DFT results

We ran RPBE//rev-vdW-DF2 on the decomposition of surface-bound BH3 to surface-bound BH2 and H on Mo(110) with 1.7 coadsorbed (CH3)3CN per nm² (in-plane cell area 1.75 nm²) and found that its forward activation barrier from the adsorbed reactant is 0.33 eV and its Ea,rev (from separately adsorbed products) is 0.62 eV.
When a Cl atom (bonded to Mo; one of 4 alike) of intact adsorbed MoOCl4 on am-SiO2 with a surface OH concentration of 4.1 per nm² (θ = 0.69 nm⁻²) is calculated with r2SCAN+rVV10 (remark: one small patch, and a learned potential made the glass; the surface is metastable, as it has a lower form), the interatomic distance between bonded Cl and Mo atoms is 2.30 Å and the vertical distance above the highest heavy atom of the adsorbate-free surface is 1.6 Å.
We ran HSE06 ΔSCF on r2SCAN+rVV10 geometries on an F atom (bonded to Mo; F-Mo 1.82 Å; one of 2 alike) of intact adsorbed MoF6 on clean monoclinic HfO2(-111) slab (θ = 0.76 nm⁻²) (remark: its lab check passed, but had no case like this; at best metastable, as a reacted form is lower; less sure, as electrons probably drifted into a level that the hole pulls down) and found that its F 1s XPS peak position on a binding-energy scale zeroed at the adsorbate-free surface's vacuum level and calibrated with one measured line is 691.07 eV.
We ran RPBE//rev-vdW-DF2 on CH3* → CH2* + H* on Ru(10-15) and found that its forward activation barrier from the adsorbed reactant is 0.63 eV.
We ran r2SCAN+rVV10 on a Re substitutional on B in h-boron nitride and found that its nearest-neighbour Re–N distance, charge state +2 is 1.87 Å, its Re displacement from the ideal lattice site, charge state +2 is 1.18 Å, its nearest-neighbour Re–N distance, charge state +1 is 1.89 Å, its Re displacement from the ideal lattice site, charge state +1 is 1.29 Å, its nearest-neighbour Re–N distance, charge state 0 is 1.93 Å and its Re displacement from the ideal lattice site, charge state 0 is 1.41 Å.
We ran ωB97M-V//ωB97X-D3(BJ) on the gas-phase dissociation CH2C≡CH⁻ → C2H + CH2⁻ (parent molecule: propargyl radical) (remark: not checked against measurements) and found that its dissociation energy at 0 K is 6.71 eV.
We ran LDA on wurtzite ZnO doped with 33.3% Mg on the cation sites (Zn32Mg16O48 SQS (one configuration), (0001) film strained biaxially by +1%, homogeneous +P to -P or reverse switching through the layered hexagonal structure) (remark: not checked against measurements) and found that its transition-state energy for polarization switching, relative to the initial polar state is 155.9 meV per formula unit and its energy of the switched state relative to the initial state, with the dopant sites unchanged is -0.1 meV per formula unit.
When interstitial O in amorphous In-Ga-Zn oxide (In:Ga:Zn = 2:1:2) (at a site where it rests at charge 0 as a peroxide ion, with O bonded to Zn at 1.94 Å, Zn at 1.95 Å, and O bonded to Ga at 1.90 Å, Zn at 2.10 Å) is calculated with HSE06 (relaxed in HSE06) (remark: a learned potential made the glass; not checked against measurements, and a related check on crystals missed; the RPA puts such levels lower in energy; one site in one model), the (2−/0) level's depth below the conduction band minimum is 0.68 eV.
We ran LC-ωPBE-D3(BJ)/SMD//B3LYP-D4 on Zn–O cleavage by HBr(aq) in Zn(OH)(H2O)2–OZn(OH)(H2O)2 (In, Ga, Zn or Sn oxide model cluster, e.g. for IGZO or ITO) (3 additional explicit water molecules, 1 M preassociated etchant, incoming ligand binds to the metal first) (remark: this method missed its lab check; the change with temperature is unreliable; the metal has fewer neighbors than in many solids, so may react far more easily than its film; the metal may hold too few waters; ωB97M-V's barriers on metals are below measured ones; forms with a further bridge, which can be much lower, were left out) and found that its log10(k_Eyring/s⁻¹) per bond at 80 °C with 1 mol/L pre-associated etchant is 6.9.
We ran rev-vdW-DF2 on the dissociation of adsorbed MoO(NH)Cl2 into adsorbed MoONCl2 and H on Mo/N-terminated β-Mo2N(001) (remark: this method puts whole depositions too far uphill) and found that its ΔrE for separately adsorbed species is 0.10 eV.
We ran r2SCAN on Co on the Al site at the (112)[1-10] symmetric tilt grain boundary in θ-CuAl2 (solute coverage of one atom per 0.83 nm²) (remark: not checked against measurements; a lower, rearranged form isn't counted; the fracture surfaces are metastable) and found that its ΔW_sep per solute atom (Rice-Wang), as-cleaved solute site, negative for embrittlement is 0.83 eV, its work of separation with solute minus that without, per area (solute not moved to another surface site after cleavage) is 0.16 J/m^2 and its free-surface segregation energy ΔE_seg^FS in CuAl2, relative to the solute on a substitutional bulk site, with the solute where cleavage leaves it (negative = segregation favored) is -0.25 eV.
We ran HISS on an Ag substitutional on Si in 4H-carborundum (at the h site of Si, total magnetic moment 3 μ_B for q = 0 and 2 μ_B for q = -1) (remark: the spin is unsure; this method missed its lab check) and found that its (−/0) level relative to the valence band maximum is 1.79 eV and its (−/0) level's depth below the conduction band minimum is 1.89 eV.
We ran HSE06 on a N substitutional on O in indium gallium zinc oxide in P2/m, no. 10 (ordered-cation cell, O site, neighbours 2 Ga + 2 Zn, d_avg = 1.99 Å, M = 2 μB (q = +1), M = 1 μB (q = 0), metastable at q = 0) (remark: one charge is never the lowest (negative U); such values missed their lab check) and found that its reorganization energy in charge state +1, from the optimized geometry of charge state 0 is 0.73 eV, its electron–phonon coupling strength (Huang–Rhys factor) in charge state +1, from the geometry of charge state 0 is 19, its energy of the effective phonon mode at charge +1, 1D configuration coordinate for the +1/0 transition is 30 meV, its reorganization energy in charge state 0, from the optimized geometry of charge state +1 is 0.86 eV, its electron–phonon coupling strength (Huang–Rhys factor) in charge state 0, from the geometry of charge state +1 is 21 and its energy of the effective phonon mode at charge 0, 1D configuration coordinate for the +1/0 transition is 34 meV.
When the gas-phase reaction SiH3(NiPr2) → SiH4 + iPrN=CMe2 is calculated with PBE0-D3(BJ) (remark: not checked against measurements), the one-step activation enthalpy at 298 K is 279.3 kJ/mol and the single-step entropy of activation, ΔS‡, at 298 K and 1 bar is -11 J/(mol K).
We ran ωB97M-V//ωB97X-D3(BJ) on the gas-phase dissociative electron attachment e⁻ + TaCl4(OH) → TaCl3(OH) + Cl⁻ (remark: not checked against measurements) and found that its 0 K thermochemical threshold energy is 0.16 eV.
We ran ωB97M-V//ωB97X-D3(BJ) on the gas-phase ion-pair formation e⁻ + SiMe3(NH2) → SiMe2(NH2)⁺ + CH3⁻ + e⁻ (remark: not checked against measurements) and found that its 0 K thermochemical threshold energy is 9.46 eV.
When a free-standing 1.35 nm thick (110) film of Rh in Fm-3m (10 atomic layers) is calculated with PBEsol on rescaled r2SCAN geometries (remark: not checked against measurements), the per-atom excess energy E_exc vs. bulk (0 K) is 0.360 eV/atom and the (E − E_bulk)/A at 0 K (A the nominal surface area) is 2.85 J/m^2.
We ran HSE06 on r2SCAN+rVV10 geometries on h-BN-like GaN with 25% Gd substitution on the cation sublattice, layers constrained to be planar (σ = 0, single SQS configuration, Ga36Gd12N48) (remark: this method missed its lab check; 4f levels left out) and found that its calculated E_gap (counting any defect levels) is 2.10 eV.
We ran ωB97X-D3(BJ) on gaseous SnMe3(NH2)⁻ (doublet, anion of: amidotrimethyltin) (remark: the ion is at best metastable) and found that its highest Hirshfeld-integrated spin density on a single methyl ligand is 0.21 and its Hirshfeld spin on NH2 is 0.26.
We ran B3LYP-D4/C-PCM on the fourth intermediate in the aqueous cleavage of the Si-N bond of SiF3-NHSiH3 (a cluster model of silicon nitride) by F⁻ with NH4⁺ (3 further explicit waters, etchant at 1 mol/L, its parts already together, associative path; at this point: adduct) and found that its internuclear distance of the scissile Si–N bond to the leaving group is 1.994 Å, its new Si–O bond length is 1.744 Å and its angle of the new bond relative to the bond to the leaving group is 89 degrees.
When the reaction SiBr3* → SiBr2* + Br* on Si-terminated ZrSi2(021) (axes c < a < b) is calculated with rev-vdW-DF2 (remark: not checked against measurements), the ΔrE for separately adsorbed species is -0.83 eV.
When the reaction BN(C(CH3)(NCH(CH3)2))(CH(CH3)2)* → iPr-amd* + B* on Co(0001) (iPr-amd: N,N'-diisopropylacetamidinate) is calculated with r2SCAN+rVV10//rev-vdW-DF2 (remark: not checked against measurements), the ΔrE for separately adsorbed species is 1.42 eV.
When the gas-phase dissociative electron attachment e⁻ + ZnEt(OH) → Zn(OH) + C2H5⁻ is calculated with r2SCAN-D4//ωB97X-D3(BJ) (remark: not checked against measurements), the 0 K thermochemical threshold energy is 3.19 eV.
We ran r2SCAN+rVV10//rev-vdW-DF2 on the reaction HMe-amd* → Me-amd* + H* on Ni(111) (HMe-amd: N,N'-dimethylacetamidine, Me-amd: N,N'-dimethylacetamidinate) (remark: the same calculation in rev-vdW-DF2 missed its lab check) and found that its forward activation barrier from the adsorbed reactant is 0.62 eV and its apparent activation barrier, referenced to the gas-phase reactant is -1.26 eV.